Calculated properties

At the transition-state theory on r2SCAN+rVV10 level, pyrrole adsorbed on amorphous Al<sub>2</sub>O<sub>3</sub> with 7.2×10¹⁴ OH/cm² (10 Pa gas pressure, 1.11 nm² cell) (remark: not checked against measurements; includes a surface proton's move; one patch of a glass that a learned potential made; the slab has a lower form) shows a log10(θ) at adsorption-desorption equilibrium for the intact molecule, 250 °C, reactions ignored of -3.7.
According to transition-state theory on HSE06-D3(BJ)//r2SCAN+rVV10, bis(ethylcyclopentadienyl)ruthenium adsorbed on a full inhibitor layer of bis(dimethylamino)dimethylsilane (bound by SiMe2(NMe2)2 + H* → SiC4H12N* + C2H7N; 2.0 per nm²), less one molecule per cell, on β-Si3N4(0001) with 6.0 OH and 6.0 NH per nm² (1.50 nm² cell, gas at 10 Pa) (remark: not checked against measurements; the slab has a lower form; with estimated vibrations) has a log10(θ) at adsorption-desorption equilibrium for the intact molecule, 250 °C, reactions ignored of -3.5.
At the transition-state theory on r2SCAN+rVV10 level, H2 adsorbed on a full inhibitor layer of butanethiol (bound by BuSH → C4H9* + S* + ½ H2; 2.7 per nm²) on bare W(110) (1.48 nm² cell, gas at 10 Pa) (remark: this method missed its lab check on layers' densities and losses) shows a log10(θ) at adsorption-desorption equilibrium for the intact molecule, 250 °C, reactions ignored of -7.0.
At the transition-state theory on optB88-vdW//r2SCAN+rVV10 level, H2 adsorbed on a full inhibitor layer of aniline (bound by aniline → C6H6N* + ½ H2; 1.9 per nm²) on clean (0001) facet of Ru (10 Pa gas pressure, 1.57 nm² cell) (remark: r2SCAN+rVV10 missed its lab check on layers' densities and losses) shows a log10(θ) at adsorption-desorption equilibrium for the intact molecule, 250 °C, reactions ignored of -7.6.
According to transition-state theory on optB88-vdW//r2SCAN+rVV10, trimethylaluminium adsorbed on Cu<sub>2</sub>O(100) with a bridging OH density of 5.6 nm⁻², as a model of the native oxide on Cu (10 Pa gas pressure, 1.43 nm² cell) (remark: not checked against measurements) has a log10(θ) at adsorption-desorption equilibrium for the intact molecule, 250 °C, reactions ignored of -1.8.
According to transition-state theory on optB88-vdW//r2SCAN+rVV10, (1-ethyl-1,4-cyclohexadiene)(ethylbenzene)ruthenium adsorbed on a full inhibitor layer of ethanol (bound by EtOH → C2H5O* + ½ H2; 6.7 per nm²), less one molecule per cell, on bare TiN(100) slab (10 Pa gas pressure, 1.78 nm² cell) (remark: not checked against measurements; its electronic state is in doubt; with estimated vibrations) has a log10(θ) at adsorption-desorption equilibrium for the intact molecule, 250 °C, reactions ignored of -6.7.
At the transition-state theory on rev-vdW-DF2//r2SCAN+rVV10 level, H2 adsorbed on a full inhibitor layer of (dimethylamino)trimethylsilane (bound by SiMe3(NMe2) + H* → SiC3H9* + C2H7N; 2.8 per nm²) on amorphous SiO<sub>2</sub> with 4.1×10¹⁴ OH/cm² (10 Pa gas pressure, 1.45 nm² cell) (remark: r2SCAN+rVV10 missed its lab check on layers' densities and losses; one patch of a glass that a learned potential made; the slab has a lower form) shows a log10(θ) at adsorption-desorption equilibrium for the intact molecule, 250 °C, reactions ignored of -6.6.
At the transition-state theory on r2SCAN+rVV10 level, tetrakis(ethylmethylamido)hafnium adsorbed on clean (111) facet of Cu (10 Pa gas pressure, 1.48 nm² cell) shows a log10(θ) at adsorption-desorption equilibrium for the intact molecule, 250 °C, reactions ignored of -0.2.